Computed values

Within the Wannier-Mott model (on r²SCAN's masses and permittivity), chalcopyrite-ordered GaSb0.5As0.5 is found to have an exciton binding energy Eb (Wannier–Mott model) of 0.002 eV and an a_exc (Wannier-Mott) of 240.7 angstrom.